With r2SCAN, we obtain for TiAl2 (P4/mmm) a formation energy from the elements of -0.43 eV/atom.